Within r²SCAN-L, a neutral Pt-site vacancy (site 3 of 4) in Mg2Pt9Ga (P4/mmm) (24-site supercell, all Δμ = 0 relative to the elemental phases) (remark: doubtful: it includes the strain energy of another functional's geometry) is found to have a formation enthalpy of 1.6 eV.

Within LAK, neutral interstitial Pb in Pb3Sn2S4Se (Imm2) (30-site supercell, all Δμ = 0 relative to the elemental phases) (remark: doubtful: it includes the strain energy of another functional's geometry) is found to have a formation enthalpy of 2.4 eV.

A neutral Mg-on-Ni antisite defect in MgLaNi2Ga2 (P-3m1) (24-site supercell, all Δμ = 0 relative to the elemental phases) was studied in DFT-HSE06 (remark: doubtful: it includes the strain energy of another functional's geometry), where its formation enthalpy equals 1.1 eV.

Within DFT-r2SCAN, a neutral C-site vacancy (next to 4 Sn) in Sn2Si2CGe3 (Cmm2) (32-site supercell, all Δμ = 0 relative to the elemental phases) is found to have a formation enthalpy of -0.8 eV.

Within rev-vdW-DF2, neutral interstitial N in Hf2MoN3 (P-6m2) (48-site supercell, all Δμ = 0 relative to the elemental phases) (remark: doubtful: it includes the strain energy of another functional's geometry) is found to have a formation enthalpy of 1.6 eV.

A neutral N interstitial in Ga4NPAs2 (P-4m2) (32-atom cell, from the pure elements) was studied in DFT-r2SCAN, where its formation enthalpy equals 0.3 eV.

A neutral Fe-on-Ti antisite defect (13-fold site) in Ti3Fe2Al (P4/mmm) (24-site supercell, all Δμ = 0 relative to the elemental phases) was studied in DFT-r2SCAN (remark: doubtful: the cells may be in different spin or electronic states, so their differences needn't come from the stated change), where its formation enthalpy equals 0.0 eV.

A neutral Zr-on-Sn antisite defect in HfZrSn2S8 (C2/m) (24-site supercell, all Δμ = 0 relative to the elemental phases) was studied in r²SCAN+SOC, where its formation enthalpy equals -4.1 eV.

Within DFT-r2SCAN, a neutral La-site vacancy (next to 3 Bi and 3 Te) in La6Bi3SbTe2 (C2/m) (36-site supercell, all Δμ = 0 relative to the elemental phases) is found to have a formation enthalpy of 2.8 eV.

Within DFT-HSE06, a neutral Te-site vacancy in BaPdTe (P63/mmc) (24-site supercell, all Δμ = 0 relative to the elemental phases) (remark: doubtful: it includes the strain energy of another functional's geometry) is found to have a formation enthalpy of 4.4 eV.

A neutral Co-on-Pd antisite (next to 4 Co, 2 Ni and 6 Pd) in Co5Pd4Ni3 (Cm) (36-atom cell, from the pure elements) was studied in DFT-PBEsol, where its formation enthalpy equals -0.1 eV.

Within DFT-HSE06, neutral O in an interstitial position in Sc2GeSb2Te7 (P-3m1) (36-site supercell, all Δμ = 0 relative to the elemental phases) (remark: doubtful: it includes the strain energy of another functional's geometry) is found to have a formation enthalpy of -2.7 eV.

A neutral S-site vacancy (site 1 of 4) in W2Mo3S4Se6 (Cm) (30-site supercell, all Δμ = 0 relative to the elemental phases) was studied in rVV10, where its formation enthalpy equals 3.1 eV.

Within DFT-r2SCAN, a neutral Si-site vacancy (14-fold site) in TiTaNi2Si2 (Amm2) (24-site supercell, all Δμ = 0 relative to the elemental phases) is found to have a formation enthalpy of 1.8 eV.

A neutral Al-site vacancy (site 1 of 3) in ordered In0.25Al0.75As (P-4m2) (32-site supercell, all Δμ = 0 relative to the elemental phases) was studied in r²SCAN+D3(BJ)-ATM (remark: doubtful: it includes the strain energy of another functional's geometry), where its formation enthalpy equals 4.4 eV.

Within PET-OMat-S (machine-learned potential), a neutral B-site vacancy (site 2 of 6) in B8N3P4As (Pmm2) (64-site supercell, all Δμ = 0 relative to the elemental phases) is found to have a formation enthalpy of 1.9 eV.

Within DFT-HSE06, a neutral Li-on-Cd antisite in Rb2LiCdF6 (Fm-3m) (40-atom cell, from the pure elements) (remark: doubtful: it includes the strain energy of another functional's geometry) is found to have a formation enthalpy of 3.1 eV.

Within r²SCAN+rVV10, a neutral Si-on-Fe antisite in Fe2Co5Si (Pbam) (32-atom cell, from the pure elements) is found to have a formation enthalpy of -0.7 eV.

Within PET-MAD-S 1.6 (machine-learned potential), a neutral Sc-on-Hf antisite defect (site 1 of 2) in Sc3InHf2N6 (Pm) (24-site supercell, all Δμ = 0 relative to the elemental phases) is found to have a formation enthalpy of -0.8 eV.

A neutral B interstitial in BaSi6 (Cmcm) (28-atom cell, Si-rich) was studied in DFT-PBEsol (remark: doubtful: it relaxed to a cell whose proportions differ from the given one's by over 8%), where its formation enthalpy equals 1.7 eV.

A neutral Mo vacancy (next to 5 Se and 1 Te) in TaMo3Se7Te (Cm) (24-atom cell, from the pure elements) was studied in r²SCAN+rVV10, where its formation enthalpy equals 4.5 eV.

A neutral Cu-on-Hf antisite defect in Hf3RhCoCuAl3 (P-6) (27-site supercell, all Δμ = 0 relative to the elemental phases) was studied in PET-MAD-S 1.6 (machine-learned potential), where its formation enthalpy equals 2.1 eV.

A neutral Mg-site vacancy in ordered Mg0.2Zn0.8 (C2/m) (Zn-rich case, periodic cell with 30 atoms) was studied in DFT-PBEsol (remark: doubtful), where its formation enthalpy equals 0.8 eV.

Neutral Cu in an interstitial position in CdZn5SeTe5 (P3m1) (36-site supercell, all Δμ = 0 relative to the elemental phases) was studied in DFT (LDA) (remark: doubtful: it includes the strain energy of another functional's geometry), where its formation enthalpy equals 2.1 eV.

Within r²SCAN+D3(BJ)-ATM, a neutral O-site vacancy in KPO2H2 (C2/c) (24-site supercell, all Δμ = 0 relative to the elemental phases) is found to have a formation enthalpy of 4.3 eV.

Within DFT-HSE06, a neutral Xe interstitial in Ti3TaC2 (R-3m) (24-atom cell, from the pure elements) (remark: doubtful: it includes the strain energy of another functional's geometry) is found to have a formation enthalpy of 9.2 eV.

A neutral Al-site vacancy in ordered Zr3In0.5Al0.5 (Pm-3) (32-site supercell, all Δμ = 0 relative to the elemental phases) was studied in DFT-HSE06 (remark: doubtful: it includes the strain energy of another functional's geometry), where its formation enthalpy equals 3.9 eV.

Neutral H in an interstitial position in ScNiNO (Pmmm) (32-site supercell, all Δμ = 0 relative to the elemental phases) was studied in vdW-DF2 (remark: doubtful: it includes the strain energy of another functional's geometry), where its formation enthalpy equals 1.5 eV.

Within DFT-PBEsol, a neutral Bi-on-Te antisite defect (site 3 of 5) in a sheet of BiSb3SeTe5 (20-site supercell, all Δμ = 0 relative to the elemental phases) is found to have a formation enthalpy of 1.3 eV.

Neutral interstitial Cu in A-site-ordered spinel CuGaCr4S8 (28-site supercell, all Δμ = 0 relative to the elemental phases) was studied in r²SCAN+rVV10 (remark: not the ground state; doubtful: it includes the strain energy of another functional's geometry), where its formation enthalpy equals 1.6 eV.

A neutral Au-on-Pd antisite defect (site 3 of 3) in Pd2Au3Cu (C2/m) (36-site supercell, all Δμ = 0 relative to the elemental phases) was studied in DFT-HSE06 (remark: doubtful: it includes the strain energy of another functional's geometry), where its formation enthalpy equals 0.2 eV.

A neutral Ru-site vacancy in Nb2RuSi2 (C2/m) (30-site supercell, all Δμ = 0 relative to the elemental phases) was studied in DFT-PBEsol, where its formation enthalpy equals 3.2 eV.